{"compound": "orthorhombic CaCuSn₂", "space_group": "Cmcm", "method": "r²SCAN", "mean Bader charge (Ca) [e]": 1.35, "mean Bader charge (Cu) [e]": -0.43, "mean Bader charge (Sn) [e]": -0.46}
{"compound": "BaCuS2", "space_group": "P4/nmm", "method": "r²SCAN", "colour CIELAB (L*)": 40, "colour CIELAB (a*)": 12, "colour CIELAB (b*)": -9, "colour CIELAB (C*)": 15}
{"compound": "orthorhombic PtZr₆N₄", "space_group": "Cmcm", "method": "r²SCAN", "permittivity at 633 nm (ε1)": -6.2, "permittivity at 633 nm (ε2)": 18}
{"compound": "orthorhombic Mg₂MnAl₃", "space_group": "Cmcm", "method": "r²SCAN", "largest spin moment within a sphere [μB]": 3.10}
{"compound": "tetragonal Ca₃Au₂Sn", "space_group": "P4/mmm", "method": "r²SCAN", "plasma frequency [eV]": 5.88, "rms Fermi velocity [×10⁵ m/s]": 8.73, "resistivity times mean free path [×10⁻¹⁶ Ω m²]": 13.1, "lowest plasma frequency [eV]": 4.28, "highest plasma frequency [eV]": 6.53, "resistivity times mean free path along best axis [×10⁻¹⁶ Ω m²]": 10.4}
{"compound": "hexagonal BaAg₄Al₆", "space_group": "P6̄m2", "method": "r²SCAN", "volume [Å³/atom]": 19.4}
{"compound": "tetragonal Nb₂Rh₉Zn", "space_group": "P4/mmm", "method": "r²SCAN", "quadrupole coupling size (Zn) [MHz]": 3.62, "highest NQR line (Zn) [MHz]": 1.09}
{"compound": "PbAu2S4", "space_group": "I41/a", "method": "r2SCAN+SOC", "valence spin splitting [meV]": 0.00, "valence spin splitting coefficient α [eV Å]": 0.00, "conduction spin splitting [meV]": 0.00, "conduction spin splitting coefficient α [eV Å]": 0.00}